DFT results

Crystal, Case, Functional, Remark, "Harmonic ΔG_ads at 200 °C, 10 Pa [eV]", "Harmonic ΔG_ads at 300 °C, 10 Pa [eV]", "Harmonic ΔG_ads at 400 °C, 10 Pa [eV]"
"I(ads) on IrAl(110), Al/Ir-terminated", -, rev-vdW-DF2, this method missed its lab check on binding energies, -1.94, -1.73, -1.53
I2 on tetragonal MoSi₂(112) with Si termination, -, r2SCAN+rVV10//rev-vdW-DF2, the same calculation in rev-vdW-DF2 missed its lab check on binding energies, -0.23, 0.00, 0.23
AlH₃(N(CH₃)₃)/Al₃Ti(110) (Al-terminated), -, r2SCAN+rVV10//rev-vdW-DF2, the same calculation in rev-vdW-DF2 missed its lab check on binding energies, -0.33, -0.05, 0.22
Zn(C₂H₅)F/W(110), -, RPBE//rev-vdW-DF2, the same calculation in rev-vdW-DF2 missed its lab check on binding energies; an adsorbate has partly split, -0.17, 0.06, 0.30
AlHF2 adsorbed on Al/Rh-terminated RhAl(110), -, rev-vdW-DF2, this method missed its lab check on binding energies, -1.34, -1.09, -0.84
adsorbed cyclo[CH(SiH₃)CHCHCHCH] on C54-phase TiSi₂(111) (Si termination), -, optB88-vdW//rev-vdW-DF2, "the same calculation in rev-vdW-DF2 missed its lab check on binding energies; some starts fell apart, so it may be short-lived", 0.62, 0.87, 1.13
CH3CCH adsorbed on Si-terminated IrSi(011) (axes b < a < c), -, rev-vdW-DF2, this method missed its lab check on binding energies, -0.78, -0.51, -0.24
"NH₃/TiSi(210) (Si termination, lattice parameters b < c < a)", -, optB88-vdW//rev-vdW-DF2, the same calculation in rev-vdW-DF2 missed its lab check on binding energies, -0.08, 0.14, 0.35
CH3 adsorbed on Al-terminated Al3Ta(110), -, rev-vdW-DF2, this method missed its lab check on binding energies, -0.99, -0.77, -0.55
CH₂CHI/Rh(111), -, rev-vdW-DF2, "this method missed its lab check on binding energies; some starts fell apart, so it may be short-lived", -0.82, -0.56, -0.30
N2O adsorbed on Ru(0001), -, optB88-vdW//rev-vdW-DF2, "the same calculation in rev-vdW-DF2 missed its lab check on binding energies; some starts fell apart, so it may be short-lived", -0.04, 0.21, 0.47
CpH adsorbed on Al-terminated RuAl(100), -, optB88-vdW//rev-vdW-DF2, the same calculation in rev-vdW-DF2 missed its lab check on binding energies, -0.22, 0.06, 0.34
AlCl₃ on Al/Sc-terminated Al₃Sc(111), -, r2SCAN+rVV10//rev-vdW-DF2, the same calculation in rev-vdW-DF2 missed its lab check on binding energies, -0.65, -0.42, -0.18
CH₃CCH on Si-terminated NbSi₂(101̄2), -, optB88-vdW//rev-vdW-DF2, the same calculation in rev-vdW-DF2 missed its lab check on binding energies, -1.16, -0.88, -0.61
SiBr₂ on Si-terminated Mo₅Si₃(110), -, rev-vdW-DF2, this method missed its lab check on binding energies, -1.30, -1.03, -0.77
adsorbed CH₃C(CH₂)OH on the Ru/Si-terminated (110) surface of CsCl-type RuSi, -, optB88-vdW//rev-vdW-DF2, the same calculation in rev-vdW-DF2 missed its lab check on binding energies, 0.35, 0.61, 0.86
Si2H6 adsorbed on Si-terminated HfSi(210) (axes b < c < a), -, optB88-vdW//rev-vdW-DF2, the same calculation in rev-vdW-DF2 missed its lab check on binding energies, -0.31, -0.04, 0.23
CH₃CHCHN(CH₃)CH₃ on Ni/Si-terminated NiSi(111), -, optB88-vdW//rev-vdW-DF2, the same calculation in rev-vdW-DF2 missed its lab check on binding energies, -0.47, -0.14, 0.17
HMe-amd adsorbed on Cu(111), "HMe-amd: N,N'-dimethylacetamidine", optB88-vdW//rev-vdW-DF2, the same calculation in rev-vdW-DF2 missed its lab check on binding energies, 0.24, 0.50, 0.77
AlCpI2 adsorbed on Al-terminated γ-TiAl(110), -, r2SCAN+rVV10//rev-vdW-DF2, "the same calculation in rev-vdW-DF2 missed its lab check on binding energies; some starts fell apart, so it may be short-lived; the slab's lower magnetic state isn't used", -0.53, -0.26, 0.02
"Pt(CH₃)₂(CO)₂/PtSi(011), Si-terminated, axes b < a < c", -, optB88-vdW//rev-vdW-DF2, the same calculation in rev-vdW-DF2 missed its lab check on binding energies, -0.05, 0.23, 0.50
PH₃/Ir(111), -, rev-vdW-DF2, "this method missed its lab check on binding energies; some starts fell apart, so it may be short-lived", -0.73, -0.51, -0.28
Mo/N-terminated β-Mo₂N(001) with adsorbed MoCl₅, -, rev-vdW-DF2, this method missed its lab check on binding energies, -5.19, -4.88, -4.58
C₂H₄ on N/Ti-terminated TiN(100), -, r2SCAN+rVV10//rev-vdW-DF2, the same calculation in rev-vdW-DF2 missed its lab check on binding energies, 0.57, 0.79, 1.00
NH3 adsorbed on Co(0001), -, optB88-vdW//rev-vdW-DF2, the same calculation in rev-vdW-DF2 missed its lab check on binding energies, 0.23, 0.45, 0.67
PF₃ on Al/Co-terminated CoAl(110), -, RPBE//rev-vdW-DF2, the same calculation in rev-vdW-DF2 missed its lab check on binding energies, -0.06, 0.19, 0.44
BHCl₂/Mo(110), -, r2SCAN+rVV10//rev-vdW-DF2, the same calculation in rev-vdW-DF2 missed its lab check on binding energies, -1.35, -1.09, -0.83
AlI₃ adsorbed on the Al-terminated θ-CuAl₂(001) surface, -, RPBE//rev-vdW-DF2, "the same calculation in rev-vdW-DF2 missed its lab check on binding energies; some starts fell apart, so it may be short-lived", 0.04, 0.31, 0.57
CH₄ on Co/Si-terminated CoSi(100), -, r2SCAN+rVV10//rev-vdW-DF2, the same calculation in rev-vdW-DF2 missed its lab check on binding energies; the slab's lower magnetic state isn't used, 0.60, 0.78, 0.95
HCHO on Hf/N-terminated HfN(100), -, r2SCAN+rVV10//rev-vdW-DF2, the same calculation in rev-vdW-DF2 missed its lab check on binding energies; the program warned about an electronic state, -1.61, -1.36, -1.11
"I(ads) on NiAl(110), Al/Ni-terminated", -, r2SCAN+rVV10//rev-vdW-DF2, the same calculation in rev-vdW-DF2 missed its lab check on binding energies, -1.92, -1.71, -1.51
SiH3OH adsorbed on Si-terminated Mo3Si(110), -, rev-vdW-DF2, this method missed its lab check on binding energies, -0.26, 0.01, 0.28